Computed values

PBE against the same mixture run on AlZn4Sr (Cmmm), compare: mixture finished: PBE energy relative to the mixture of competing phases = 17 meV atom⁻¹
r2SCAN+rVV10, at 0 K, by one route run on PbGeTeO6 (P312) finished: P_s = 0.0 μC/cm²
PET-MAD, harmonic (on a structure that the potential relaxed and DFT didn't) run on Cs2Te2Cl (P4/mmm) finished: MLIP-predicted lowest ω_opt(Γ) (< 0 if imaginary) = 33 1/cm, ML-potential frequency of the top Gamma-point phonon excluding the LO shift = 142 1/cm, minimum phonon frequency over cell-doubling q-points with a machine-learned interatomic potential (negative values denote imaginary frequencies) = 14 1/cm, frequency of the most unstable phonon mode with a machine-learned interatomic potential (negative, or 0 if all modes are stable) = -43 1/cm, MLIP maximum phonon frequency = 142 1/cm
r2SCAN, from the optical spectrum run on Al2Ru3 (I4/mmm) finished: ħω_p (Drude) = 4.56 eV